Computed values

r²SCAN shifted to the HSE06 gap predicts that LiPdF₄ (space group P2₁/c, monoclinic) has a refractive index at 589 nm (nearly perpendicular to the bc plane) of 1.85, a refractive index at 589 nm (along b) of 1.95 and a refractive index at 589 nm (at 5° from c) of 2.04.

r²SCAN gives La7Co2In3 (space group Cmmm) an electrons per atom (filled shells, La 5d) of 2.2, a band centre from the Fermi level (filled shells, La 5d) of -1.72 eV, an electrons per atom (filled shells, La 4f) of 0.2, a band centre from the Fermi level (filled shells, La 4f) of -1.35 eV, an electrons per atom (filled shells, Co 3d) of 7.9 and a band centre from the Fermi level (filled shells, Co 3d) of -2.27 eV.